First-principles data

formula, space group, case, functional, calculated energy band gap [eV]
orthorhombic ordered Mg0.25Cd0.75O, "Amm2, orthorhombic", -, HSE06 hybrid DFT, 1.6
monoclinic VTa5C6, "C2/m, monoclinic", "(100) surface, 13.2 Å thick film", DFT (PBE), 0.0
hexagonal-diamond Ge, P63/mmc, "(10-11) surface, 10.7 Å film, hydrogen-capped", HSE06 hybrid DFT, 1.3
monoclinic Al2In3ScN6, "Cm, monoclinic", -, r2SCAN meta-GGA, 1.7